Within DFT-r2SCAN, the copper niobium oxide CuNbO3 (space group P2, monoclinic) (spin-unpolarized) is found to have an energy of formation of -2.15 eV/atom.
Within DFT-r2SCAN, VMn2GeC (space group Cmcm, orthorhombic) is found to have an energy of formation of -0.23 eV/atom.
the rhenium osmium carbide Re4OsC (space group Pmm2, orthorhombic) was studied in r²SCAN, quasi-harmonic to first order, where its mean linear thermal expansion at 300 K by r2SCAN equals 4.7 10⁻⁶/K, its mean linear thermal expansion from 300 to 1000 K by r2SCAN equals 5.1 10⁻⁶/K, its mean Grüneisen parameter at 300 K by r2SCAN equals 2.01 and its thermal pressure coefficient at 300 K by r2SCAN equals 5.65 MPa/K.
copper zirconate (space group P21, monoclinic) was studied in DFT-r2SCAN, where its energy of formation equals -2.49 eV/atom.
the magnesium manganese ruthenium nitride Mg2MnRuN4 (space group Cm, monoclinic) was studied in DFT-r2SCAN, where its energy of formation equals -0.57 eV/atom.
Within DFT-r2SCAN, MnIn2AlO6 (space group P-6m2) (remark: the magnetic order is undecided) is found to have a largest atomic moment of 3.08 μB and a magnetisation of 0.00 T.
the tantalum hydride Ta4H3 (space group I-43d, cubic) was studied in DFT-r2SCAN, where its bulk modulus equals 217 GPa.
Li3LaAs2 (space group P63mc) was studied in r²SCANh, where its energy of formation equals -1.18 eV/atom.
Within DFT-r2SCAN, the (120) facet of Mo2B2O9 (space group Pm, monoclinic) (remark: perhaps lowered by a distortion) is found to have a surface energy of 0.50 J/m2.
Within DFT-HSE06, the lead iron oxide PbFe4O7 (space group C2/c, monoclinic) is found to have a net moment of 0.00 μB/atom.
Within DFT-r2SCAN, the (11-21) facet of zinc gold indium oxide Zn2AuInO4 (space group P63/mmc, hexagonal) (remark: may be polar) is found to have a surface energy of 1.20 J/m2.
the niobium ruthenium boride Nb5Ru4B (space group C2/m, monoclinic) was studied in DFT-r2SCAN, where its density equals 9.57 g/cm³, its energy above competing phases equals 145 meV/atom, its cohesive energy equals 6.63 eV/atom and its states at Fermi level equals 0.52 per eV per atom.
Within r²SCAN+rVV10, Au4PCl (space group C2/m, monoclinic) is found to have a calculated band gap of 0.00 eV.
the cobalt niobium nitride CoNb2N3 (space group P63/mcm, hexagonal) was studied in DFT-r2SCAN, where its shear modulus equals 130 GPa and its Young's modulus equals 338 GPa.
Within DFT-PBEsol, the (510) surface of Ti4MoNi3 (space group Cmcm) is found to have a surface energy of 2.21 J/m2.
In experiments on AgInS2 (chalcopyrite, I-42d), the bulk modulus is 54.1 GPa. Within r²SCAN, Reuss's bound at 300 K, AgInS2 (space group R-3m) is found to have a Reuss bulk modulus at 300 K by r2SCAN of 69.1 GPa.
Within r²SCAN+rVV10, the manganese zinc antimonide Mn2Zn3Sb4 (space group Cmce, orthorhombic) is found to have an energy of formation of -0.07 eV/atom.
the gallium titanium tantalum oxide GaTi2TaO8 (space group Pc, monoclinic) was studied in r²SCANh, where its net moment equals 0.00 μB/atom.
Within r²SCAN+U, CoVO3 (space group P-1) is found to have a shear modulus of 76 GPa and a Young's modulus of 200 GPa.
Within r²SCAN+rVV10, the (11-22) facet of francium telluride Fr2Te (space group P63/mmc, hexagonal) (remark: may be polar) is found to have a surface energy of 0.34 J/m2.
Within r²SCAN+rVV10, LiScGeS4 (space group P4122) is found to have an energy of formation of -1.25 eV/atom.
The (001) facet of manganese sulfide Mn3S4 (space group C2/m, monoclinic) was studied in r²SCAN+rVV10, where its work function equals 6.23 eV.
the scandium molybdenum oxide ScMoO2 (space group P-1, triclinic) was studied in DFT-r2SCAN, where its volume equals 12.4 Å³/atom.
GeMo2O8 (space group C2/m, monoclinic) (spin-unpolarized) was studied in r²SCAN+U, where its volume equals 14.6 Å³/atom.
MnGeO4 (space group P42/m) was studied in DFT-r2SCAN, where its volume equals 9.2 Å³/atom.
the rubidium nickel oxide Rb2Ni2O5 (space group C2, monoclinic) was studied in r²SCAN+U, where its largest atomic moment equals 1.81 μB and its magnetisation equals 0.00 T.
the magnesium vanadium molybdenum nitride MgVMo3N6 (space group P-6c2, hexagonal) was studied in DFT-PBEsol, where its shear modulus equals 172 GPa and its Young's modulus equals 424 GPa.
Experiment gives BiFeO3 (R3c) a density of 8.38 g/cm³ (bulk). R-phase bismuth iron oxide was studied in DFT-r2SCAN, where its density equals 8.34 g/cm³, its energy above competing phases equals 8 meV/atom and its cohesive energy equals 4.57 eV/atom.
The (031) facet of aluminum tungsten nitride AlW3N5 (space group Pmn21, orthorhombic) was studied in DFT-r2SCAN, where its surface energy equals 2.50 J/m2.
Within DFT-r2SCAN, LaCu2InO5 (space group P1) is found to have an energy above competing phases of 52 meV/atom.
Fe4CoAl5 (space group P4/m) was studied in DFT-r2SCAN, where its volume equals 12.3 Å³/atom.
BiMg2Fe3O9 (space group P6322) was studied in r²SCAN+U, where its volume equals 11.3 Å³/atom.